Simulation summary

Compound, Space group, System, Method, Remark, Result
RbAg2PS2Se2, "C2, #5", "neutral vacant S site (Va(S)), 32-atom cell", LDA, -, calculated widest gap near the Fermi level 0.758 eV; calculated gap between filled and empty levels 0.758 eV
Y4Pd3Cu, "Pmm2, #25", "Y-site Sc (Sc(Y)) (next to 7 Pd), 1 in 16", HSE06, -, density of states within about 0.4 eV of the Fermi level 0.545 states/eV per atom
Ru3Rh, "Imm2, #44", "(100) surface, 4.0 Å film", HSE06, -, density of states within about 0.2 eV of the Fermi level 0.999 states/eV per atom
Zr3Al2O, "P4132, #213", "(001) surface, 7.3 Å film", r²SCAN, -, work function 3.47 eV
thallium chloride (TlCl), "Fm-3m, #225", "(110) surface, 11.2 Å film", PET-MAD-S 1.6 (machine-learned potential), -, surface energy 0.21 J/m2
HP3-silicon disulfide, -, "Si-site Se (Se(Si)), 1 in 8", HSE06, doubtful, calculated widest gap near the Fermi level 1.455 eV
Hg2ZnTe3, "P3m1, #156", "(11-20) surface, 6.7 Å film", r2SCAN+D3(BJ)-ATM, -, electron affinity 3.88 eV
Na5LiBi2O8, "Cmmm, #65", -, PBEsol, doubtful: it relaxed to a cell whose proportions differ from the given one's by over 8%, onset of strong absorption (10 per μm) 1.996 eV; reflectance at 589 nm 20.55 %; refractive index at 589 nm 2.518; extinction coefficient at 589 nm 0.547; refractive index at 193 nm 1.675; extinction coefficient at 193 nm 1.183
potassium calcium chloride (KCaCl3), "Cmcm, #63", "Ca-site Na (Na(Ca)), 1 in 6", r²SCAN, -, lattice constant a 4.081 Å; lattice constant b 13.19 Å; lattice constant c 10.21 Å; mean distance from the doped site to its 6 nearest neighbours 2.815 Å; change in volume per atom -0.545 %
Hf2TiSnZn2N2, "Amm2, #38", -, r²SCAN, -, formation energy -0.48 eV/atom
InGa2AlAs4, Pm, "Hg substituting for Ga (site 2 of 2), 1 in 8", PET-MAD-S 1.6 (machine-learned potential), -, substitution energy 1.38 eV
Mn3CoAl4, "P4/mmm, #123", "Al-site Cd (Cd(Al)) (12-fold site), 1 in 16", MVS, doubtful, density of states within about 0.4 eV of the Fermi level 0.544 states/eV per atom; spin polarisation near the Fermi level -27.37 %; net spin moment of the cell 36.15 μB; largest spin moment on one atom 3.379 μB
Ti2Zn5Sn, "Pbam, #55", "Zn-site Cd (Cd(Zn)) (site 3 of 3), 1 in 20", r²SCAN, -, density of states within about 0.4 eV of the Fermi level 0.407 states/eV per atom
Ge4Sb4S5Te5, "Cm, #8", "S-site As (As(S)) (site 3 of 5), 10% As", rVV10, -, lattice constant a 35.33 Å; lattice constant b 4.117 Å; lattice constant c 7.080 Å; mean distance from the doped site to its 3 nearest neighbours 2.612 Å; change in volume per atom 0.454 %
CdHg2S3, I-4m2, "(100) surface, 4.1 Å film", PBEsol, -, surface energy 0.25 J/m2
La4As3Se, "P2/c, #13", -, LDA, -, density of states within about 0.4 eV of the Fermi level 0.264 states/eV per atom
CuC4N6, "P42/mnm, #136", -, r2SCAN+rVV10, -, volume 14.9 Å³/atom
Ti3Ru8Al5, I4mm, "neutral Ru vacancy (site 1 of 4), 32-atom cell, from the pure elements", optPBE-vdW, doubtful: it includes the strain energy of another functional's geometry, formation energy 1.69 eV
Ti3Ta2NbRu6, "P4mm, #99", "neutral Nb-on-Ti antisite defect (Nb(Ti)) (site 1 of 3), 24-atom cell", TM, -, density of states within about 0.4 eV of the Fermi level 1.103 states/eV per atom
SrPtAuIn, "R3m, #160", "neutral vacant Pt site (Va(Pt)), 32-atom cell", MS-PBEl, -, density of states within about 0.4 eV of the Fermi level 0.414 states/eV per atom
KLiO, Cmce, -, r²SCAN, -, formation energy -1.57 eV/atom
ZrTaCo4, "F-43m, #216", -, AM05, -, density of states within about 0.4 eV of the Fermi level 1.435 states/eV per atom; spin polarisation near the Fermi level -18.57 %; largest spin moment on one atom 0.501 μB
TaWCo4, "P-3m1, #164", "(10-10) surface, 4.0 Å film", AM05, doubtful: it includes the strain energy of another functional's geometry, surface energy 3.52 J/m2
zinc oxide (ZnO), -, "O-site Te (Te(O)), 1 in 24", r²SCAN, -, lattice constant a 3.273 Å; lattice constant c 5.286 Å; mean distance from the doped site to its 4 nearest neighbours 2.489 Å; change in volume per atom 3.813 %
Pd2NiAu3Sn6, "C2/m, #12", "(110) surface, 4.0 Å film", PBEsol, -, work function 4.24 eV
Ti4MoIr5, "P4/mmm, #123", -, LDA, -, calculated band gap 0.00 eV
ordered Hg0.5Zn0.5Se, -, "(100) film, about 11 Å thick ({10-10} on the underlying hexagonal axes), with Te for the outermost Se", HSEsol, -, ionization potential 5.34 eV
Zn3Al2Se6, "R3, #146", "Zn-site In (In(Zn)), 16.7% In", r2SCAN+D4, -, calculated widest gap near the Fermi level 1.504 eV; calculated gap between filled and empty levels 0.000 eV
Bi3AsS3, P21/m, "(010) surface, 6.2 Å film", HISS, doubtful: it includes the strain energy of another functional's geometry, surface energy 0.59 J/m2
IrCoGa2, "P4/mmm, #123", -, r²SCAN, -, formation energy -0.33 eV/atom
iron indium sulfide (FeIn2S4), "I-42m, #121", "(101) surface, 4.9 Å film", HSE06, doubtful: it includes the strain energy of another functional's geometry, surface energy 0.38 J/m2
WMoS2Se2, "P-6m2, #187", "W-site Cr (Cr(W)) (next to 6 S), 1 in 6", SevenNet-l3i5 (machine-learned potential), doubtful: it includes the strain energy of another functional's geometry, substitution energy 0.91 eV